First-principles data

monoclinic HfO$_2$(-111) hydroxylated to 2.3 bridged and 2.3 terminal OH groups/nm², Hf atom (in C8H21HfN2O; bonded to 2 N and O, and to 2 O of the surface) of the adsorbed product of the step O-Hf(NEt2)3* + H2O → O-Hf(NEt2)2(OH)* + HNEt2 (earlier: Hf(NEt2)4 binds at O-H and loses NEt2 as HNEt2), coverage 0.76 per nm² by r2SCAN ΔSCF on r2SCAN+rVV10 geometries (remark: not checked against measurements; the product may have lower forms; less sure for a transition metal in a compound) -> core-level Hf 4f7/2 binding-energy shift (relative to Hf bonded to 4 N in gaseous Hf(NEt2)4) 0.84 eV, initial-state part of the Hf 4f7/2 shift (relative to Hf bonded to 4 N in gaseous Hf(NEt2)4) 1.48 eV, final-state (screening) part of the Hf 4f7/2 shift (relative to Hf bonded to 4 N in gaseous Hf(NEt2)4) -0.64 eV